With r²SCAN, we obtain for Mn₄FeIr in #38 a formation energy of -0.17 eV per atom.
With r²SCAN, we obtain for La2Hf2N7 in C2/m a formation energy of -1.10 eV per atom.
Calculations on LaRh₃Si₂ in #191 with GGA-PBE yield a formation energy of -1.02 eV per atom.
With r²SCAN, we obtain for Ti₂Ni in #65 a formation energy of -0.24 eV per atom. Experimentally, Ti2Ni (Fd-3m) has a formation enthalpy of -83.68 kJ/mol (298 K).
With r2SCAN+rVV10, we obtain for TlPbCuO2 in P-1 a formation energy of -0.82 eV per atom.
Calculations on α-TiNBr in Pmmn with r2SCAN+D3 yield a formation energy of -1.61 eV per atom.
Calculations on YSi in #225 with GGA-PBE yield a formation energy of -0.48 eV per atom. Experimentally, YSi (Cmcm) has a formation enthalpy of -135 kJ/mol (298 K).
With r2SCAN+U, we obtain for Na₃Ni₂RuO₆ in #12 a formation energy of -1.55 eV per atom.